DFT results

ordered Cd0.5Hg0.5Ge0.5Si0.5P2 (I-4, no. 82) | MACE-MPA-0+D3(BJ) (machine-learned potential) | E_form -0.06 eV atom⁻¹
Mn5Co6Si (Immm) | PBEsol (remark: without LO-TO splitting) | maximum zone-center phonon frequency (no LO-TO splitting) 335 cm-1
Co2CrIr (Cmcm, no. 63), (001) face, slab thickness = 4.0 Å | HSE06 | near-Fermi-level density of states (DOS, window half-width ≈ 0.2 eV) 0.306 states/eV per atom | spin polarization near E_F 0.27 % | largest local magnetic moment (spin contribution) 3.052 μ_B
Br2ITi (Amm2, no. 38), neutral I self-interstitial (I_i), 32-atom simulation cell, with respect to the elemental phases | SevenNet-l3i5 (machine-learned potential) (remark: doubtful: it includes the strain energy of another functional's geometry) | defect formation energy 0.92 eV
NbAs (niobium monoarsenide) (I4_1md, no. 109), In substituting for Nb (In_Nb), 1/18 substitution | PBEsol (remark: doubtful) | energy of substitution 3.42 eV
beta-hafnium molybdate, Bi substituting for Hf (Bi_Hf), 1/4 substitution | LDA (remark: doubtful: the moment doesn't fit the electron count, so bands are partly filled on this k-mesh) | net μ_spin per cell 0.870 μ_B | largest local magnetic moment (spin contribution) 0.128 μ_B
Ta4TiW5 (P4/mmm, no. 123), (110) face, slab thickness = 6.8 Å | HSE06 | work function φ 4.96 eV
AlIn6N7 (R3m, no. 160), Ga substituting for Al (Ga_Al), 1/4 substitution | HSE06 | computed widest band gap in the vicinity of the Fermi level 0.801 eV | computed energy separation between the highest filled and lowest empty states 0.801 eV
ordered Ba4AuPTe0.5Se0.5S (Pm, no. 6) | PET-OMAD-S (machine-learned potential) | atomic volume 35.2 Å³/atom
TiCoSi (P-62m) | BLYP (remark: doubtful: the average over energy may be far from the value at the Fermi level itself, and can even change the other way) | near-Fermi-level density of states (DOS, window half-width ≈ 0.4 eV) 0.710 states/eV per atom
LiOH (anhydrous lithium hydroxide) (P4/nmm, no. 129), neutral H vacancy (V_H), 24-atom simulation cell, with respect to the elemental phases | N12 (remark: doubtful: it includes the strain energy of another functional's geometry) | defect formation energy 3.05 eV
Ni2GaSi (P4/mmm), Pd substituting for Ni, 1 in 16 | HSE06 | energy of substitution 0.11 eV